Simulation summary

an unsupported (011) nanosheet comprising 8 cationic layers of orthorhombic Pca21-HfO₂ (c as the polar axis, H⁺ adsorbed on the negative surface and O exchanged for N on the positive surface, 1 of each per cell of area 37 Å²) was studied in r2SCAN+rVV10 (remark: the same calculation in HSE06 missed its lab check; sensitive to the arrangement of H; the k-mesh can miss a band edge), where its ionization energy from the bulk VBM at the positive polar surface equals 6.46 eV and its IP (bulk VBM, P⁻ surface) equals 6.17 eV.
Within HISS, a Si dangling bond (three C back bonds) near the interface of SiO₂ with the polar faces of 4H-SiC (0.8 Å into the 4H-SiC from interface 1, the Si face, (0001), of 4H-SiC against SiO2, total charge +1, reaction: Si-H → bare Si + H in a nearby bond) (remark: one path at one site in one model; a route with other bond changes is lower; an end point may not be fully relaxed; the same calculation in HSE06 missed its lab check) is found to have a reverse reaction barrier of 0.03 eV.
The etch step (*O)3SiCl + H2O(g) → (*O)3Si(OH) + HCl(g) (H2O replacing Cl) on α-cristobalite SiO₂(101) with 4.9 Cl atoms per nm² (1.63 nm² slab cell) was studied in transition-state theory on r2SCAN+rVV10 (remark: this method missed its lab check on barriers; a higher saddle may lie on the way), where its log10 of the rate of passing over the activation barrier in s⁻¹ per available site, gas reactant at 1 Torr, 25 °C equals -7.2, its log10 of the rate of passing over the activation barrier in s⁻¹ per available site, gas reactant at 1 Torr, 250 °C equals -3.2, its log10 of the rate of passing over the activation barrier in s⁻¹ per available site, gas reactant at 1 Torr, 600 °C equals -1.0, its common logarithm of the elementary-step rate constant in s⁻¹ at 25 °C, referenced to the adsorbed state equals -1.7, its common logarithm of the elementary-step rate constant in s⁻¹ at 250 °C, referenced to the adsorbed state equals 3.8 and its common logarithm of the elementary-step rate constant in s⁻¹ at 600 °C, referenced to the adsorbed state equals 6.7.
Within r2SCAN+rVV10, the reaction Si-CH3 + NH3 → Si-NH2 + CH4 of one molecule with one Si-CH3 bond in organosilicate glass (SiCOH) with one methyl group to each Si (modelled as Si22C22O33H66) (at one 1.84 Å bond picked for a low transition state, with the attacked Si bonded to 3 O and 1 C, and the leaving C to 3 H and 1 Si at angles of 111°, 111° and 112° to the bond, at the transition state) (remark: the glass is a bond-switching model) is found to have a Bader effective charge of the Si being attacked of 3.18 e, a QTAIM charge of the leaving C atom of -0.50 e, a Bader charge q of the N from the incoming molecule of -1.52 e and a Bader charge of the transferred hydrogen of 0.46 e.